ZrPt₅Zn₄ (space group P4/mmm), neutral platinum self-interstitial, relative to the pure elements, supercell of 40 atoms by r²SCAN+rVV10+SOC (remark: doubtful: it includes the strain energy of another functional's geometry) → formation enthalpy 4.0 eV
Ni₂Si (space group Pmmn), (010) face, 9.4 Å thick by rev-vdW-DF2 → work function 5.2 eV; vs experimental value: Ni2Si (Pnma): work function 4.94 eV
VW₈ (space group I4/mmm), (110) face, 19.9 Å thick by HSEsol (remark: doubtful: it includes the strain energy of another functional's geometry) → surface energy 3.9 J/m2
InSn₂Sb (space group I4̄2d), (110) face, 7.0 Å thick by DFT (LDA) (remark: doubtful: the k-mesh, or the interpolation on it, may be too coarse) → work function 4.4 eV
Cd4Sn5GeO16 (space group P-1), neutral Cd vacancy (site 2 of 2), 26-atom cell by optB88-vdW → calculated E_gap (HOMO-LUMO) 0.202 eV
Y2Rh5P2 (space group P4/mmm) by BLYP → density of states within about 0.4 eV of the Fermi energy 0.485 states/eV per atom
ZrMo₂O₈ (space group C2/m), tantalum-for-molybdenum substitution, on 1 of 8 sublattice sites by rVV10 (remark: doubtful: the cells may differ in a second way, such as a distortion that only some of them made, so their differences needn't come from the stated change) → energy of substitution -0.2 eV
Zr₂CrN₃ (space group Immm), (010) face, 4.5 Å thick by DFT (PBEsol) → average distance from each atom to its closest neighbor 2.142 Å, slab thickness between the outermost nuclei 2.725 Å, shortest nearest-neighbor distance 2.132 Å